Formula, Space group, Case, Theory, Remark, Result
CH3-covered Ir(111), -, 1.03 nm² of surface per periodic cell, rev-vdW-DF2, "the surface itself rearranges; a forced packing, past saturation", "work function at a coverage of 12.6 per nm² 4.28 eV; mean net charge per adsorbate from Bader analysis, coverage 12.6 per nm² -0.15 e"
isolated system of one neutral boron atom and one neutral zirconium atom, -, "lowest electronic state found, relative to the separated-atom limit", scalar-relativistic r2SCAN, not checked against measurements; r2SCAN's free Zr atom has a configuration that isn't the lowest in CCSD(T), energy relative to the separated atoms at R = 0.7 Å 161.8 eV; energy relative to the separated atoms at R = 0.8 Å 98.47 eV; energy relative to the separated atoms at R = 0.9 Å 59.19 eV; energy relative to the separated atoms at R = 1 Å 35.35 eV; energy relative to the separated atoms at R = 1.1 Å 21.03 eV; energy relative to the separated atoms at R = 1.2 Å 11.94 eV
otherwise H-terminated Si(001)-(2×1), -, "reaction CH3* + H* → CH4(g) (recombinative desorption) at the two atoms of one dimer (Si-CH3 and Si-H), cell cross-section 2.36 nm² parallel to the surface", r2SCAN+rVV10, -, change in activation barrier due to zero-point energy -0.09 eV; ZPE(separated products) − ZPE(initial state) -0.01 eV
TaIrSi, "Pnma, orthorhombic", "DFT-r2SCAN optimised structure, b0 < a0 < c0", r2SCAN + Boltzmann transport with a constant mean free path, "this method missed its lab check; a component's sign depends on the scattering that is assumed; the bands' parts of the mean Hall coefficient nearly cancel, so unequal scattering could change even its sign", "ordinary RH (B ∥ a, B → 0, 295 K) 0.574 ×10⁻¹⁰ m³/C; ordinary Hall effect (OHE) coefficient in a weak b-axis magnetic field at 295 K (negative for electrons) 2.52 ×10⁻¹⁰ m³/C; normal Hall coefficient at 295 K in a weak magnetic field parallel to c (negative for n-type conduction) -11.6 ×10⁻¹⁰ m³/C; direction-averaged ordinary low-field Hall coefficient RH at 295 K (negative for electrons) -2.82 ×10⁻¹⁰ m³/C"
reaction Ta(NH2)(Cp)* → Ta(Cp)* + NH2* on N-terminated ε-TaN(10-11), -, -, r2SCAN+rVV10//rev-vdW-DF2, this method puts whole depositions too far uphill, reaction energy with each species adsorbed separately -0.43 eV
Al in place of one Ti atom 0.6 Å below the Si/Ti-terminated C54-TiSi2(131) surface, -, axes a < b < c, r2SCAN+rVV10 on rescaled rev-vdW-DF2 geometries, the same calculation in rev-vdW-DF2 missed its lab check on pure metals, formation energy of substitutional Al on the Ti site (referenced to the elemental solids) 2.19 eV; segregation energy relative to the equivalent site 4.6 Å below the surface (negative if this site is favored) -0.65 eV
gas-phase reaction Pt(CO)3(CNMe) → Pt(CO)2(CNMe) + CO, -, CNMe: methyl isocyanide, r2SCAN-D4//PBE0-D3(BJ), not checked against measurements, BDE_298 70.7 kJ/mol
a-Si3N4 with 4.3 NH2/nm² and 4.3 NH/nm², -, "PCl3 adsorbed, 1.16 nm² supercell, gas pressure 10 Pa", transition-state theory on rev-vdW-DF2//r2SCAN+rVV10, not checked against measurements; one patch of a glass that a learned potential made; the adsorbed molecule has a nearly broken bond; the slab has a lower form, "log10 of the equilibrium fractional coverage of the molecular (non-dissociated) precursor state at 250 °C, ignoring its reactions -5.3"